Calculated properties

When a neutral Pd vacancy (next to 2 As and 2 Ge) in La2Pd4Ge3As (space group P4mm) (30-atom cell) is calculated with PBEsol, the density of states within about 0.4 eV of the Fermi level is 0.533 states/eV per atom.
We ran HISS on a (11-20)-oriented film of ordered Ga₀.₇₅Al₀.₂₅P₀.₂₅Sb₀.₇₅ (~8 Å thick, indexed on the ordered crystal's axes) (remark: doubtful: this k-mesh is coarse for a metal) and found that its electron affinity is 3.77 eV.
We ran r²SCAN+rVV10 on Bi substituting for Te in Mo2SSe2Te (space group P3m1) (1 in 4) and found that its lattice constant a is 3.316 Å, its lattice constant c is 13.30 Å, its mean distance from the doped site to its 3 nearest neighbours is 2.893 Å and its change in volume per atom is 0.135 %.
We ran rev-vdW-DF2 on a neutral vacancy on the Rb sublattice in Rb₂NbBr₄I₂ (space group I4/mmm, tetragonal) (36-site supercell) (remark: doubtful: a missing or small moment may come from starting with too little spin, or none) and found that its density of states within about 0.4 eV of the Fermi level is 0.760 states/eV per atom.
We ran PET-OMat-S (machine-learned potential) on Mn₂FeAs (space group F-43m, cubic) (remark: without LO-TO splitting) and found that its highest zone-center phonon is 260 cm-1.
When SrMg2F6 (space group P-31m) is calculated with r2SCAN, the hole mass (harmonic mean over directions) is 5.736 m_e.
We ran sX-LDA on LaNiBi (space group F-43m) (remark: doubtful: the gap is so narrow that the bands may be crossed or inverted) and found that its computed band gap is 0.04 eV.
When a (010)-oriented La₃In₂Ga₂ surface (space group C2/m, monoclinic) (6.2 Å thick film) is calculated with optB88-vdW, the work function is 3.39 eV.